Computed values

At the DFT (PBE) level, a (001) film of HfO2 (about 13 Å thick, with Se for the outermost O) shows a ⟨dNN⟩ of 2.131 Å, a vertical height h between the lowest and highest atoms of 13.70 Å and a substituent–host NN distance in the slab of 2.533 Å.
According to RPBE+D3, a 2D form of MgSn3O4 [Amm2, #38] (2 layers) (remark: doubtful) has an IP of 4.85 eV.
At the PBE+D3(BJ) level, a 2D form of Sb4SeSTe4 [Pm, #6] (1 layer) shows an E_f of -0.08 eV/atom.
According to r2SCAN+D4, the (11-20) face of HgZnO2 [P3m1, #156] (3.4 Å film) (remark: doubtful) has an IP of 6.05 eV.
At the DFT (PBEsol) level, Hg2Mg3S4Se [R3m, #160] shows a unit cell dimension a of 4.116 Å, a lattice parameter c of 49.87 Å, a theoretical density of 4.639 g cm⁻³, a ⟨dNN⟩ of 2.493 Å and a min. internuclear distance of 2.445 Å.
According to PET-OMAD-S (machine-learned potential), a 2D form of Bi4Sb2Te9 has an E_f of -0.17 eV/atom.
According to DFT (PBE), Ru2Ni2SnGeSi2 [Pm] has a theoretical density of 7.997 g cm⁻³, a ⟨dNN⟩ of 2.408 Å, a unit cell dimension a of 5.619 Å, a lattice parameter b of 3.196 Å, a lattice parameter c of 6.556 Å and a β (conventional cell) of 90.22 deg.
According to DFT (PBEsol), MgZnIn4O8 [F-43m] has an E_f of -1.78 eV/atom.